First-principles data

amorphous InGaZnO4 generated with a cooling rate of 3 K/ps, Zn atom (bonded to 4 O; 2.72 Å from the defect) at interstitial H (charge -1; as H on metal; nearest metals Zn at 1.6 Å, Zn at 1.9 Å, In at 2.5 Å, Zn at 2.7 Å and In at 2.8 Å) by r2SCAN meta-GGA (remark: such values missed their lab check; a learned potential made the glass; usually not the lowest form at this charge; includes a lasting rearrangement of the glass) => ⁶⁷Zn quadrupole coupling constant (C_Q) 11.7 MHz, asymmetry η_Q of the quadrupole coupling tensor 0.51